Calculated properties

crystal	case	method	remark	energy change on moving the solute from a substitutional site in bulk Ru to the segregation site [eV]
rhenium impurity at the (10-11)[1-210] symmetric tilt boundary in hexagonal close-packed ruthenium	segregation site: most compressed Ru, boundary area per solute atom = 0.66 nm²	r²SCAN	this method missed its lab check	0.04